At the r2SCAN+U level, monoclinic CsFe₂P₅O₁₆ (Pc) shows a hole mass 5° off the c-axis of 24 m0 and a mh* (∥ b) of 24 m0.